Calculated properties

## La<sub>5</sub>Ge<sub>4</sub> in C2/m
PET-OMAD-S (machine-learned potential) results
remark: without LO-TO splitting
highest zone-center phonon frequency: 172 cm-1